First-principles data

Calculations on N2H4 adsorbed on the (111) face of rhodium after preadsorption of 1.9 C5H4CH3 groups per nm² (slab area 1.57 × 10⁻¹⁴ cm² per cell) with optB88-vdW//rev-vdW-DF2 (remark: the same calculation in rev-vdW-DF2 missed its lab check on clean surfaces; the clean surface's cell may differ in width) yield a change in adsorption energy from the clean surface (positive if weaker) of 0.35 eV. Calculations on CH2OH adsorbed on the (111) face of iridium after preadsorption of 1.9 C5H4CH3 groups per nm² (slab area 1.61 × 10⁻¹⁴ cm² per cell) with rev-vdW-DF2 (remark: this method missed its lab check on clean surfaces; the clean surface's cell may differ in width) yield a change in adsorption energy from the clean surface (positive if weaker) of 0.21 eV. With r²SCAN+rVV10//rev-vdW-DF2, we obtain for MoF5 on CH3/Mo(110) at a precoverage of 7.1 CH3/nm² (slab area 1.12 × 10⁻¹⁴ cm² per cell) (remark: the same calculation in rev-vdW-DF2 missed its lab check on clean surfaces; the layer rearranges into a higher form than its reference, and a lower one may exist; an adsorbed state may be short-lived; it may split as it lands) a change in adsorption energy from the clean surface (positive if weaker) of 1.32 eV. Calculations on CHOH adsorbed on Ru(10-15) precovered with 1.2 chd per nm² (1.69 nm² cell, chd: 1,3-cyclohexadiene) with optB88-vdW//rev-vdW-DF2 (remark: the same calculation in rev-vdW-DF2 missed its lab check on clean surfaces; the clean surface's cell may differ in width) yield a change in adsorption energy from the clean surface (positive if weaker) of -0.06 eV.